{"compound": "Ba2Mn2Bi2O", "space_group": "P63/mmc", "system": "(0001) surface", "method": "r2SCAN+rVV10", "surface energy per unit area [J/m2]": 0.86}
{"compound": "schafarzikite-type NiSb₂O₄", "method": "Boltzmann equation in the hybrid HSE06", "HSE06 BTE fraction of phonon thermal conductivity arising from intermode tunneling at room temperature [%]": 10.16, "mean relative phonon linewidth at room temperature (HSE06) [%]": 2.2}
{"compound": "orthorhombic SrPdTl₂", "space_group": "Cmcm", "method": "r2SCAN, intrinsic part, bands filled at 300 K", "σ_SH (r2SCAN, spin ∥ spin current) [ħ/e S/cm]": 193, "spin Hall conductivity σ_SH from the r2SCAN meta-GGA [ħ/e S/cm]": 374}
{"compound": "TaSiAs", "space_group": "P4/nmm", "method": "Meep, on r2SCAN", "WGP extinction ratio at 365 nm [dB]": 46.4, "wire-grid polarizer transmittance at 365 nm [%]": 61}
{"compound": "orthorhombic NbPd₇(401) surface", "space_group": "Cmmm", "method": "r²SCAN", "surface energy per unit area [J/m2]": 1.70}
{"compound": "Ag3Pb2Cl7", "space_group": "Cmc21", "method": "r²SCAN", "high-frequency dielectric constant ε_∞ (r2SCAN)": 4.47}
{"compound": "orthorhombic CuAlSeS", "space_group": "I2₁2₁2₁", "method": "B3LYP", "ε_s": 8.1}
{"compound": "orthorhombic LuNiGa", "space_group": "Pnma", "method": "r2SCAN+rVV10", "E_f [eV atom⁻¹]": -0.69}